First-principles data

| Formula | Case | Method | Remark | Result |
|---|---|---|---|---|
| CF3COOH adsorbed on a free monolayer of MoS2 | coverage 0.72 per nm², intact | r²SCAN+rVV10 | - | deformation energy of the surface 0.00 eV; deformation energy of the adsorbate 0.01 eV; interaction energy of the deformed adsorbate and surface -0.37 eV; nonlocal dispersion term of the adsorption energy -0.25 eV |
| atomic H adsorbed on bare anatase TiO2(001) | coverage of 0.78 nm⁻² | r²SCAN+rVV10 | a self-trapped state could be lower; the gap nearly closes, so it's sensitive to the cell and method; the real surface's reconstruction is left out | deformation energy of the surface 1.52 eV; interaction energy of the deformed adsorbate and surface -4.40 eV; nonlocal dispersion term of the adsorption energy -0.04 eV; zero-point energy change on adsorption 0.32 eV; highest harmonic wavenumber of the adsorbate 3556 cm-1 |
| (2,4-dimethylpentadienyl)(ethylcyclopentadienyl)ruthenium adsorbed on Ru(0001), with a quarter layer of O in hcp hollows (2×2) | molecularly adsorbed at 0.99 per nm² | r²SCAN+rVV10 | - | deformation energy of the surface 0.08 eV; deformation energy of the adsorbate 0.92 eV; interaction energy of the deformed adsorbate and surface -2.54 eV; nonlocal dispersion term of the adsorption energy -1.03 eV |
| atomic H on Cl/Ge(100)-(2×1) with a single Cl bonded to every dimer atom | coverage of 0.78 nm⁻² | r²SCAN+rVV10 | distant slab atoms move, so it may depend on the cell's size; a bond of the surface opens | deformation energy of the surface 2.07 eV; interaction energy of the deformed adsorbate and surface -3.53 eV; nonlocal dispersion term of the adsorption energy -0.06 eV; zero-point energy change on adsorption 0.21 eV; highest harmonic wavenumber of the adsorbate 2089 cm-1 |
| Mo(C$_{6}$H$_{6}$)$_{2}$ on a Si(100)-(2×1) slab whose dimer atoms each carry one H | molecularly adsorbed at 0.85 per nm² | r²SCAN+rVV10 | the gap nearly closes, so it's sensitive to the cell and method | deformation energy of the surface 0.00 eV; deformation energy of the adsorbate 0.00 eV; interaction energy of the deformed adsorbate and surface -0.57 eV; nonlocal dispersion term of the adsorption energy -0.45 eV |
| EtI adsorbed on TiN(111), with a full layer of O in the places of the next N | molecularly adsorbed at 1.08 per nm² | r²SCAN+rVV10 | an idealized termination | deformation energy of the surface 0.01 eV; deformation energy of the adsorbate 0.00 eV; interaction energy of the deformed adsorbate and surface -0.40 eV; nonlocal dispersion term of the adsorption energy -0.29 eV |
| Ga(NMe2)3 adsorbed on hydroxylated wurtzite ZnO(10-10), with 3.0 terminal OH, 3.0 bridging OH and 3.0 H2O per nm² | molecularly adsorbed at 0.75 per nm² | r²SCAN+rVV10 | at best metastable, as a reacted form is lower in r2SCAN+rVV10; a bond of the surface opens | deformation energy of the surface 0.85 eV; deformation energy of the adsorbate 0.79 eV; interaction energy of the deformed adsorbate and surface -3.35 eV; nonlocal dispersion term of the adsorption energy -0.71 eV |
| α-cristobalite SiO$_{2}$(101) (4.9 single silanols per nm²) with adsorbed COF$_{2}$ | molecularly adsorbed at 0.61 per nm² | r²SCAN+rVV10 | at best metastable, as a reacted form is lower in r2SCAN+rVV10 | deformation energy of the surface 0.16 eV; deformation energy of the adsorbate 0.03 eV; interaction energy of the deformed adsorbate and surface -0.66 eV; nonlocal dispersion term of the adsorption energy -0.13 eV; zero-point energy change on adsorption 0.03 eV; highest harmonic wavenumber of the adsorbate 1894 cm-1 |
| Ti(NMe2)4 adsorbed on β-Si3N4(0001) with 6.0 OH and 6.0 NH per nm² | molecularly adsorbed at 0.67 per nm² | r²SCAN+rVV10 | the surface is metastable, as it has a lower form; at best metastable, as a reacted form is lower in r2SCAN+rVV10 | deformation energy of the surface 0.44 eV; deformation energy of the adsorbate 0.22 eV; interaction energy of the deformed adsorbate and surface -1.61 eV; nonlocal dispersion term of the adsorption energy -0.57 eV |
| NEtMe2 adsorbed on hydroxylated α-Al2O3(0001), with 15.3 bridging OH per nm² | molecularly adsorbed at 0.73 per nm² | r²SCAN+rVV10 | - | deformation energy of the surface 0.05 eV; deformation energy of the adsorbate 0.01 eV; interaction energy of the deformed adsorbate and surface -0.79 eV; nonlocal dispersion term of the adsorption energy -0.34 eV |
| C$_{2}$H$_{6}$ on θ = 0.25 ML O (fcc hollows, 2×2) on Ir(111) | molecularly adsorbed at 0.98 per nm² | r²SCAN+rVV10 | - | deformation energy of the surface 0.01 eV; deformation energy of the adsorbate 0.05 eV; interaction energy of the deformed adsorbate and surface -0.53 eV; nonlocal dispersion term of the adsorption energy -0.27 eV |
| PCl3 adsorbed on bare monoclinic ZrO2(-111) | coverage 0.75 per nm², intact | r²SCAN+rVV10 | at best metastable, as a reacted form is lower in r2SCAN+rVV10 | deformation energy of the surface 1.16 eV; deformation energy of the adsorbate 1.29 eV; interaction energy of the deformed adsorbate and surface -3.50 eV; nonlocal dispersion term of the adsorption energy -0.41 eV; zero-point energy change on adsorption 0.02 eV; highest harmonic wavenumber of the adsorbate 643 cm-1 |
| SiMe3Cl adsorbed on fluorinated rutile SnO2(110), with 4.7 terminal F and 4.7 bridging F per nm² | molecularly adsorbed at 0.78 per nm² | r²SCAN+rVV10 | - | deformation energy of the surface 0.02 eV; deformation energy of the adsorbate 0.01 eV; interaction energy of the deformed adsorbate and surface -0.55 eV; nonlocal dispersion term of the adsorption energy -0.30 eV |
| SiMe3(NEt2) adsorbed on amorphous Si2N2O with 1.7 NH2, 3.4 OH and 3.4 NH per nm² | molecularly adsorbed at 0.85 per nm² | r²SCAN+rVV10 | one small patch, and a learned potential made the glass; the surface is metastable, as it has a lower form | deformation energy of the surface 0.14 eV; deformation energy of the adsorbate 0.07 eV; interaction energy of the deformed adsorbate and surface -1.03 eV; nonlocal dispersion term of the adsorption energy -0.50 eV |
| GeH4 adsorbed on bare CoSi2(111), ending in a Si-Co-Si trilayer | coverage 0.91 per nm², intact | r²SCAN+rVV10 | at best metastable, as a reacted form is lower in r2SCAN+rVV10 | deformation energy of the surface 0.00 eV; deformation energy of the adsorbate 0.00 eV; interaction energy of the deformed adsorbate and surface -0.21 eV; nonlocal dispersion term of the adsorption energy -0.15 eV; zero-point energy change on adsorption 0.02 eV; highest harmonic wavenumber of the adsorbate 2158 cm-1 |
| ZnMe2 adsorbed on bare β-Ga2O3(010) | molecularly adsorbed at 0.73 per nm² | r²SCAN+rVV10 | the surface is metastable, as it has a lower form; at best metastable, as a reacted form is lower in r2SCAN+rVV10 | deformation energy of the surface 1.20 eV; deformation energy of the adsorbate 1.77 eV; interaction energy of the deformed adsorbate and surface -5.20 eV; nonlocal dispersion term of the adsorption energy -0.39 eV |